Computed values

[rev-vdW-DF2] SiH₂I₂ adsorbed on (100)-oriented CoSi with Co/Si termination after predeposition of 13.7 Si atoms/nm², periodic surface cell of 1.17 square nanometres: net Bader charge on the adsorbate = -0.04 e, work function change on adsorption = -0.01 eV, highest harmonic wavenumber of the adsorbate = 2178 cm-1
[r2SCAN] intermetallic Ni₃Sn₄ (space group C2/m, monoclinic), Ni₃Sn₄-type, b < c < a setting, monoclinic angle β = 105°, [001] uniaxial tension under relaxed lateral and shear stresses: volume change (at 1% tensile strain) = 0.4 %, volume change (at 2.5% tensile strain) = 0.9 %, volume change (at 5% tensile strain) = 1.8 %, volume change (at 7.5% tensile strain) = 2.7 %, volume change (at 8.8% tensile strain) = 3.1 %, volume change (at 10% tensile strain) = 3.4 %
[r2SCAN] wurtzite AlN (space group P63mc), B on Al's site next to Si on Al's site, charge -1, C1 symmetry, atom: the defect's Si, with 4 N as neighbours: single-atom (Einstein) wavenumber (stiffest axis, with all other atoms held) = 630 cm-1, single-atom (Einstein) wavenumber (middle axis, with all other atoms held) = 537 cm-1, single-atom (Einstein) wavenumber (softest axis, with all other atoms held) = 525 cm-1
[DD-PBE0 on HSE06 geometries] zinc monoxide (ZnO), complex of Ag incorporated on the Zn sublattice and a vacancy on the Zn sublattice, net charge -2, electron spin 1/2, roughly Cs local symmetry: net spin on all the Ag atoms = 0.45 electrons, net spin on all the O atoms = 0.53 electrons, net spin on all the Zn atoms = 0.02 electrons
[RPBE//r2SCAN+rVV10] GaN(101̄0) with one NH₂ on each top Ga and one H on each top N, after 1.0 NH₂ per nm² are replaced by Br, in-plane supercell area: 0.99 nm2: shift of the vacuum level from the unmodified surface (against the potential deep in the slab) = 0.42 eV
[r2SCAN+rVV10] hydroxylated α-Al2O3(1-102), with 4.1 terminal OH and 4.1 bridging OH per nm², after replacing 8.2 OH per nm² by Br, in-plane supercell area: 1.22 nm2 (remark: a rebuilt layer, which a real surface needn't reach; the starting surface has a lower form): highest occupied level of the slab's upper half (relative to vacuum) = -7.39 eV, lowest unoccupied level of the slab's upper half (relative to vacuum) = -2.75 eV
[G0W0@ωB97X-D3(BJ)//ωB97X-D3(BJ)] gaseous LaPhCl2, name: dichloro(phenyl)lanthanum (remark: not checked against measurements): binding energy of occupied level 13 (counted from the highest, with levels of like energy grouped) = 15.8 eV, binding energy of occupied level 14 (counted from the highest, with levels of like energy grouped) = 17.4 eV, binding energy of occupied level 15 (counted from the highest, with levels of like energy grouped) = 19.4 eV, binding energy of occupied level 16 (counted from the highest, with levels of like energy grouped) = 19.9 eV, binding energy of occupied level 17 (counted from the highest, with levels of like energy grouped) = 22.7 eV, binding energy of occupied level 18 (counted from the highest, with levels of like energy grouped) = 23.2 eV
[r2SCAN] magnesium zinc selenide MgZn₃Se₄ (space group P4̄3m, cubic), Sc incorporated on the Zn sublattice, ordered phase of the alloy: Bader charge of the Sc atom (defect charge +1) = 1.80 e
[r2SCAN on r2SCAN+rVV10 geometries] Si(100)-(2×1), with one OH and one H on each dimer, and every OH on the same side of the row, N atom (in a molecule with no bond to the surface; bonded to 2 C) of intact adsorbed 1,2,4-triazole, coverage 0.85 per nm² (remark: the surface is metastable, as it has a lower form): Bader charge of N (ground state) = -1.25 e, Bader charge of N (with the core hole, counting its charge) = -1.10 e, adsorbate's gain of Bader electrons with the core hole (which overstates the charge transfer) = 0.09
[HSE06] monoclinic hafnium(IV) oxide (space group P2₁/c, monoclinic), complex of Ba incorporated on the Hf sublattice and the F interstitial, charge 0, spin 1/2, about C1 symmetry, nucleus: O with 3 Hf at 2.05 to 2.16 Å and 1 O at 2.33 Å, 2.33 Å from the atom with the most spin (remark: a lower, rearranged state exists): principal ¹⁷O hyperfine value (smallest in size) = -3.14 MHz, principal ¹⁷O hyperfine value (middle in size) = -3.88 MHz, principal ¹⁷O hyperfine value (largest in size) = -96.5 MHz, core-polarization part of the isotropic ¹⁷O hyperfine coupling = 26.4 MHz
[r2SCAN] amorphous 3:1:1 indium-gallium-zinc oxide, In atom (bonded to 5 O; 3.63 Å from the defect) at interstitial H (charge +1; as a hydroxyl; nearest metals Ga at 2.4 Å, In at 2.6 Å, Ga at 2.6 Å, In at 2.9 Å and In at 2.9 Å) (remark: not checked against measurements; a learned potential made the glass; without the cell's charged background, about 0.2 eV higher per unit of positive charge; with the core hole its sign may differ): initial-state In 1s binding-energy shift (relative to its element's mean in the defect-free film) = -0.24 eV, initial-state In 1s binding-energy shift (relative to the same atom without the defect) = 0.07 eV
[HSE06+D3(BJ)//r2SCAN+rVV10] monolayer MoSe₂ with an adsorbed Pt_6 cluster, lowest-energy isomer identified, without surface reaction (remark: the same calculation in r2SCAN+rVV10 missed its lab check; the program warned about an electronic state): binding energy per atom against isolated adatoms (positive if bound) = 0.79 eV, binding energy per atom against free atoms (positive if bound) = 3.74 eV, energy to split into adsorbed clusters of 4 and 2 atoms = 1.95 eV
[rev-vdW-DF2] the reaction TiCpCl3* → TiCpCl2* + Cl* on Si-terminated C54-TiSi2(111) precovered with 3.3 (Cp) per nm², 1.82 nm² cell (remark: this method missed its lab check on clean surfaces' barriers; only an estimate, as no saddle converged): activation barrier from the adsorbed reactant = 1.17 eV, energy of the transition state relative to the gas-phase reactant = 0.53 eV
[LAK on r2SCAN geometries] amorphous 1:3:6 indium-gallium-zinc oxide, Zn atom (bonded to 4 O; 3.68 Å from the defect) (the lower in coupling of 2 such) at an O vacancy with one H 4.2 Å away (charge -1; as H on metal; the missing O was bonded to 1 Ga and 3 Zn; the metals nearest to the vacant site are Zn at 1.4 Å, Zn at 1.4 Å, Zn at 1.6 Å, Zn at 3.4 Å and Zn at 3.4 Å) (remark: such values missed their lab check; a learned potential made the glass; metals trap two of the electrons, and in HSE06 such forms are almost never as stable as charge +1): quadrupole coupling C_Q of ⁶⁷Zn = 19.9 MHz
[rev-vdW-DF2] CH₂OH on EtCp-precovered Ir(211) (1.6 EtCp/nm²), periodic surface cell of 1.82 square nanometres (remark: this method missed its lab check on clean surfaces): formation energy (against CH4(g), H2O(g) and H2(g)) = 0.46 eV
[r2SCAN with semicore states] amorphous In-Ga-O with In:Ga = 2:1, O atom (bonded to 3 In and 1 Ga at 2.06 to 2.24 Å), pristine, quenched model 4 (remark: such values missed their lab check; a learned potential made the glass): quadrupole coupling C_Q of ¹⁷O = -1.88 MHz
[rev-vdW-DF2] HI* → H* + I* on IrAl(110) (Al/Ir-terminated) with 4.9 I/nm² preadsorbed, periodic surface cell of 1.02 square nanometres (remark: not checked against measurements): reaction energy (each species adsorbed separately) = -1.00 eV
[PBEsol] low-cristobalite SiO₂(101) (single-silanol coverage: 4.9 nm⁻²), band of the bend of OH bonded to Si (mixed with the Si-O stretch of O bonded to Hf and Si; the higher in wavenumber of 2 such; one mode per cell) at the reacting site before the step O-Hf(C5H5)(OH)2* + H2O → O-Hf(OH)3* + CpH (earlier: HfCp(NMe2)3 binds at O-H and loses NMe2 as HNMe2, then H2O replaces the grafted group's NMe2 with OH, releasing HNMe2 (twice)), slab model with a cell area of 1.6 nm² (remark: such values missed their lab check in r2SCAN+rVV10): harmonic wavenumber = 1121 cm-1
[HSE06] tetragonal SrTiO3 (space group I4/mcm), Ir on Ti's site, net spin 1 μB at charge 0 and 0 μB at charge -1 (remark: the carrier changes its orbital on the way; depends on the cell's size; may include a distortion of the host itself; such barriers missed their lab check, and real ones can be far lower): classical capture barrier from the configuration-coordinate curves (electron capture at charge 0) = 0.15 eV, Marcus capture barrier (electron capture at charge 0) = 0.14 eV, Marcus capture barrier (hole capture at charge -1) = 0.36 eV
[ωB97M-V/C-PCM//B3LYP-D4] cleavage of Hf–O in Hf(OH)₃–OAl(OH)₂(H₂O) by OH⁻ (aq.), doped or mixed HfO₂ cluster model, hydrolysis reaction, 3 additional explicit waters, etchant concentration 1 mol/L (remark: this method missed its lab check; the metal has fewer neighbors than in many solids, so may react far more easily than its film; the metal may hold too few waters; ωB97M-V's barriers on metals are below measured ones; forms with a further bridge, which can be much lower, were left out): Gibbs energy barrier at 25 °C (largest rise from the reactants or any minimum reached first) = 39.1 kJ/mol, log10 of the Eyring rate per bond in s⁻¹ (25 °C, 1 mol/L of etchant) = 5.9
[HSE06] tetragonal germanium(IV) oxide, complex of N incorporated on the O sublattice and N incorporated on the O sublattice, charge 0, spin 1, about C2h symmetry, nucleus: N with 3 Ge at 1.91 to 1.94 Å, part of the defect and with the most spin, mean of 2 alike: net p spin on the atom (in its PAW sphere) = 0.586 electrons
[DD-r2SCAN] zinc-blende InP (space group F-43m), As migration by the vacancy mechanism, path: the lowest for long-range travel, on P's site, paired with a vacancy of P, charge -1 (remark: a rival form or path lies close; the same calculation in r2SCAN missed its lab check): lowest principal value of the saddle's elastic dipole less the ground state's orientation average (positive if it expands the crystal) = -5.2 eV, middle principal value of the saddle's elastic dipole less the ground state's orientation average (positive if it expands the crystal) = 3.0 eV, highest principal value of the saddle's elastic dipole less the ground state's orientation average (positive if it expands the crystal) = 11.6 eV
[optB88-vdW on rev-vdW-DF2 geometries] pristine Ta(110), ordered monolayer of the alkyne C12H5F17 (R-C≡CH → RCC* + ½ H2, R = 1H,1H,2H,2H-perfluorodecyl), 3.26 molecules/nm², 1 per cell (remark: not checked against measurements; noisy by about 0.05 eV): work function of the uncoated surface = 4.97 eV
[binary-encounter-Bethe (BEB) theory on Hartree-Fock orbitals with an ωB97M-V threshold] gaseous W(CO)4(NCMe), name: (acetonitrile)tetracarbonyltungsten (remark: not checked against measurements): electron-impact ionization rate coefficient (Maxwellian electrons, kT = 2 eV) = 8.8e-16 m³/s, electron-impact ionization rate coefficient (Maxwellian electrons, kT = 3 eV) = 5.1e-15 m³/s, electron-impact ionization rate coefficient (Maxwellian electrons, kT = 5 eV) = 2.7e-14 m³/s, electron-impact ionization rate coefficient (Maxwellian electrons, kT = 10 eV) = 1.3e-13 m³/s
[LAK on r2SCAN geometries] amorphous Ga-Zn-O with Ga:Zn = 1:1, Ga atom (bonded to 4 O; 3.97 Å from the defect) at an O vacancy (charge 0; the missing O was bonded to 1 Ga and 2 Zn; nearest metals Ga at 1.4 Å, Zn at 1.5 Å, Zn at 1.8 Å, Ga at 3.3 Å and Ga at 3.4 Å) (remark: such values missed their lab check; a learned potential made the glass; the sign means little, as η is near 1): quadrupole coupling C_Q of ⁷¹Ga = 13.3 MHz
[a mean-field microkinetic model on RPBE//rev-vdW-DF2 (worse than guessing on published processes)] thermally activated ALD of MoSi₂ on the silicon-terminated (101̄1) plane of its hexagonal form, dosing MoF₅ and then SiH₃N(CH₃)₂, doses: 10 Pa for 2 s then 100 Pa for 10 s, with 5 s purges (remark: this model missed its lab check; saturation is unsure, as dense layers rebuild the surface; no growth of MoSi2; that may be false, as this functional puts deposition too far uphill): net Mo growth per cycle (100 °C) = 0.00 atoms/nm², net Si growth per cycle (100 °C) = 0.00 atoms/nm², net Mo growth per cycle (200 °C) = 0.0053 atoms/nm², net Si growth per cycle (200 °C) = -0.0078 atoms/nm², net Mo growth per cycle (300 °C) = 0.00 atoms/nm², net Si growth per cycle (300 °C) = 0.00 atoms/nm²
[ωB97M-V//r2SCAN+rVV10] HNMe2 adsorbed on β-Si3N4(10-10) with 4.5 NH2 and 4.5 NH per nm², adsorbed as the whole molecule, 0.76 per square nanometre (remark: not checked against measurements): adsorption energy (negative if bound) = -0.60 eV
[PBEsol on rescaled r2SCAN geometries] intermetallic Al₃Hf (space group I4/mmm, tetragonal), isolated 2.96 nm thick (101) slab, D0₂₂ phase, N = 33 layers, Al-terminated both sides, cut at 0.90 Å above the next Al layer, 300 K, j ∥ [11̄1̄] (remark: not checked against measurements; partly reconstructed from the ideal cut): ballistic conductance per width = 15.0 G₀/nm, ballistic conductance per cross-sectional area = 0.394 ×10¹⁵ S/m², ratio to the bulk's ballistic conductance per area = 0.813, ratio to the bulk's conductivity (at the same constant relaxation time) = 0.671
[r2SCAN] A-lanthanum sesquioxide, complex of the H interstitial and an O self-interstitial, charge -1, at a 6-fold site of O, C2h symmetry, local vibrational mode: the 5th highest of 5, mostly of atoms other than the defect's H and O (remark: its lab check passed, but had no case like this; the structure may be metastable in r2SCAN; may lie within the host's longitudinal optical band): harmonic wavenumber = 566 cm-1, harmonic wavenumber (¹⁸O in place of ¹⁶O at the defect's O) = 565 cm-1
[HSE06] Si dangling bond (backed by three Si) with added NH₂ near the HfO₂/Si(001) interface, interface 2 (lower Si(001) face in contact with HfO₂), 0.7 Å into the Si (remark: one site in one model; the site was built around H, so may be tight; a lower structure may be missing; the passivant also bonds to other atoms; its depth differs with its charge; not checked against measurements): passivation reaction energy (negative if exothermic) exchanging atoms with N2 molecules and H2 molecules (Fermi level at mid-gap of Si) = -2.76 eV, passivation reaction energy (negative if exothermic) from NH3, releasing 1/2 H2 (Fermi level at mid-gap of Si) = -1.65 eV
[r2SCAN on HSE06 geometries] monoclinic zirconium(IV) oxide (space group P2₁/c, monoclinic), complex of N incorporated on the O sublattice and Ti incorporated on the Zr sublattice, charge 0, spin 1/2, on the O site with 3 Zr at a mean 2.09 Å, about C1 symmetry, nucleus: Zr with 6 O at 2.03 to 2.28 Å and 1 N at 2.24 Å, 2.24 Å from the atom with the most spin (remark: hardly checked against measurements for such a metal; this charge is never the stable one; the isotropic part is numerically unsure by about 3 MHz; the isotropic part lacks core polarization; in a test radical the isotropic part was over 25% off the all-electron value): isotropic ⁹¹Zr hyperfine coupling a = 9.23 MHz
[HSE06] tetragonal perovskite lead(II) titanate, vanadium incorporated on the Pb sublattice (remark: less sure for a partly filled d or f shell; the host's gap is unsure; this method missed its lab check): transition level above valence band (+3/+1) = 1.11 eV, transition level below conduction band (+3/+1) = 2.01 eV, transition level above valence band (+1/0) = 2.44 eV, transition level below conduction band (+1/0) = 0.68 eV, transition level above valence band (0/-1) = 2.90 eV, transition level below conduction band (0/-1) = 0.21 eV